RPBE//rev-vdW-DF2 run on CH3NHCHC on the (111) surface of nickel (remark: the same calculation in rev-vdW-DF2 missed its lab check) finished: formation energy referenced to gas-phase CH4, NH3 and H2 = 4.46 eV
transition-state theory with Eckart tunneling on r2SCAN-D4//ωB97X-D3(BJ) (ωB97X-V for some structures) run on gas-phase reaction MoOCl4 + Si(OH)(OSiH3)3 → Mo(OSi(OSiH3)3)(OH)Cl4, second reactant: a molecular model of a lone silanol; surface modeled: silica (remark: not checked against measurements) finished: decadic logarithm of the reaction rate constant in cm³ per molecule per second at 100 °C in the high-pressure limit = -25.9, decadic logarithm of the reaction rate constant in cm³ per molecule per second at 200 °C in the high-pressure limit = -24.0, decadic logarithm of the reaction rate constant in cm³ per molecule per second at 300 °C in the high-pressure limit = -22.8, decadic logarithm of the reaction rate constant in cm³ per molecule per second at 400 °C in the high-pressure limit = -21.9
a mean-field microkinetic model on rev-vdW-DF2 (worse than guessing on published processes) run on thermal ALD of TiSi2 on Si-terminated C54-TiSi2(111) from TiCpCl3, then SiH3CH3, doses: 10 Pa for 2 s then 100 Pa for 10 s, with 5 s purges (remark: this model missed its lab check; the model has no sink for the precursor's carbon, so any that stays limits growth; saturation is unsure, as dense layers rebuild the surface; no growth of TiSi2, with solid SiC favoured; that may be false, as this functional puts deposition too far uphill) finished: net Si deposition per ALD cycle at 100 °C = 0.00 atoms/nm², net Ti deposition per ALD cycle at 100 °C = 0.00 atoms/nm²
DD-r2SCAN run on wurtzite BeO in P63mc, vacancy of O next to interstitial H, in its lowest form at each charge (remark: not checked against measurements) finished: transition level (3−/−) above Ev = 9.83 eV, rate of change with pressure of ET − EV for the (-1/-3) level = 38 meV/GPa, pressure coefficient of EC − ε(-1/-3) = 13 meV/GPa
HSE06 on r2SCAN geometries run on a-In–Ga–Zn–O with cation ratio In:Ga:Zn = 1:3:2, O atom (bonded to 2 In and 1 Ga; 2.46 Å from the defect) at interstitial H (charge +1; as a hydroxyl; nearest metals Zn at 2.4 Å, Zn at 2.5 Å, In at 2.6 Å, Ga at 2.6 Å and In at 2.7 Å) (remark: such values missed their lab check; a learned potential made the glass; the sign means little, as η is near 1) finished: ¹⁷O NMR quadrupolar coupling parameter C_Q = 5.30 MHz
PBE0-D3(BJ)//ωB97X-D3(BJ) run on the gas-phase dissociative ionization e⁻ + WCl5(OiPr) → WCl5 + OiPr⁺ (rearranged) + 2 e⁻ (remark: not checked against measurements) finished: thermochemical onset at 0 K = 8.52 eV
LAK on r2SCAN geometries run on a-InGaZnO4, Zn atom (neighbours O at 1.98, 2.00 and 2.01 Å; H at 1.65 Å; nearest metal Zn at 2.66 Å; 1.65 Å from the defect) at an O vacancy holding one H (charge +1; as H on metal; the missing O was bonded to 1 Ga and 3 Zn; nearest metals Zn at 1.8 Å, Zn at 1.9 Å, Zn at 2.6 Å, Ga at 3.0 Å and In at 3.4 Å) (remark: such values missed their lab check; a learned potential made the glass) finished: ⁶⁷Zn quadrupolar coupling constant C_Q = -14.2 MHz, quadrupolar asymmetry = 0.38
r2SCAN-D4//ωB97X-D3(BJ) run on gas-phase dissociation Si(nPr)Cl3 → SiCl3 + nPr (remark: not checked against measurements) finished: BDE(0 K) = 3.53 eV
r2SCAN run on bcc W(110) / Al-terminated θ-CuAl2(110) junction, stack given from the bottom upwards, 11:4 matched surface cells, coherency strain up to 2.3%, azimuthal misorientation 13° between successive crystals' close-packed rows (remark: an idealized interface; a lower structure may exist) finished: interfacial layer separation between the bottom W and the top CuAl2 = 2.17 angstrom, closest W–Al contact across the lower W/upper CuAl2 interface = 2.57 angstrom, closest W–Cu contact across the lower W/upper CuAl2 interface = 2.58 angstrom
rev-vdW-DF2 run on adsorption layer of N(CH3)2 on the molybdenum/nitrogen-terminated (001) facet of beta-phase Mo2N, 1.08 nm² surface supercell (remark: not checked against measurements; at best metastable in rev-vdW-DF2; a forced packing, past saturation) finished: average formation energy ΔE_form per adsorbed species at 7.4 adsorbates/nm², with gaseous CH4, NH3 and H2 as references = 2.28 eV
transition-state theory on rev-vdW-DF2//r2SCAN+rVV10 run on amorphous SiO2 with 1.4 free OH per nm², etch step (*O)3Si(OH) + HF(g) → (*O)2SiF(OH) + *OH (HF breaking the Si-O back bond, with a neighbouring group of the surface as the proton's relay), at the Si that starts bonded to O at 1.62, O at 1.63, O at 1.65 and O at 1.66 Å, whose 1.63 Å bond breaks, 1.45 nm² cell (remark: r2SCAN+rVV10 missed its lab check on barriers; one patch of a glass that a learned potential made; one site of one small amorphous model; other bonds change too; the surface is metastable, as it has a lower form) finished: log10 reaction rate (s⁻¹ per free site, from gas, 1 Torr, 25 °C) = -15.7, log10 reaction rate (s⁻¹ per free site, from gas, 1 Torr, 250 °C) = -8.0, log10 reaction rate (s⁻¹ per free site, from gas, 1 Torr, 600 °C) = -3.9, log10 of the forward rate constant (s⁻¹) at 25 °C, starting from the adsorbed reactant = -11.3, log10 of the forward rate constant (s⁻¹) at 250 °C, starting from the adsorbed reactant = -1.4, log10 of the forward rate constant (s⁻¹) at 600 °C, starting from the adsorbed reactant = 3.9
r2SCAN+rVV10 run on shorted metal-ferroelectric-metal structure of Pca2_1 Hf0.5Zr0.5O2(001) with Mo(110) as top and bottom electrodes, t = 8 cation layers, cation-ordered, Mo (bcc) strained to lattice-match the film, abrupt monodomain model, P = 0 for cubic fluorite, upper interface with Al on every outermost cation site and 1/2 V_O per site, P up (toward the upper interface) (remark: not checked against measurements) finished: electric field across the film thickness (negative when opposing the polarisation) = -3.5 MV/cm
ωB97M-V/SMD//B3LYP-D4 with 12 explicit outer waters run on complexation of aqueous [NbO(OH)3(H2O)2] by NH2OH to form [NbO(NH2OH)(OH)3(H2O)] with loss of H2O, ligand, in any protonation state: hydroxylamine (remark: not checked against measurements, and ωB97M-V/SMD's mean absolute error on binding constants is 1.8 log units) finished: log K at 25 °C = 4.3, ΔG° of reaction at 25 °C = -24.6 kJ mol⁻¹
HSE06 ΔSCF on r2SCAN+rVV10 geometries run on a-Al2O3 (7.2 OH/nm²), C atom (bonded to 3 H and F) of intact adsorbed CH3F, areal coverage of 0.90 per square nanometer (remark: not checked against measurements; one small patch, and a learned potential made the glass; the surface is metastable, as it has a lower form; less sure, as electrons probably drifted into a level that the hole pulls down) finished: C 1s XPS chemical shift vs. the C atom bonded to 3 H and F in the free CH3F molecule = -0.27 eV
r2SCAN run on C in Fd-3m, cleavage through a sheet of interstitial H in the (111) plane, 18.24 H per nm² or 1 per primitive cell of the plane, neutral cell, cut between atomic planes 1.54 Å apart, with H in the crystal before cleaving (remark: the guests by themselves already part the crystal) finished: partial charge on hydrogen from Bader analysis = 0.02 e, closest H-C contact = 1.103 angstrom, local magnetic moment on H = 0.00 μB, expansion perpendicular to the sheet = 2.24 angstrom
detailed balance with unit sticking on RPBE//rev-vdW-DF2 run on C2H4 on the (321) surface of molybdenum (remark: the same calculation in rev-vdW-DF2 missed its lab check on binding energies) finished: log10 of the rate constant for desorption in s⁻¹ at 200 °C = 8.5, log10 of the rate constant for desorption in s⁻¹ at 300 °C = 10.0, log10 of the rate constant for desorption in s⁻¹ at 400 °C = 11.1